Simulation summary

Crystal  System  Method  Remark  Result
defect-pyrochlore CdTiO3  stress-free, space group Fd-3m  r2SCAN+rVV10  not checked against measurements; the defect-pyrochlore cell is probably only metastable; the defect-pyrochlore cell's phonons weren't tested  mean bond length of Cd 2.418 Å; effective coordination number of Cd 6; mean bond length of Ti 1.946 Å; effective coordination number of Ti 6
180° domain wall on the (11-20) plane in wurtzite CdS  armchair IDB, ε11 = ε22 = -3% (3 = polar axis)  r2SCAN+rVV10  -  mean bond length of Cd (inside a domain) 2.510 Å; mean bond length of Cd (at the wall) 2.508 Å; mean bond length of Cd (at the moving wall's transition state) 2.499 Å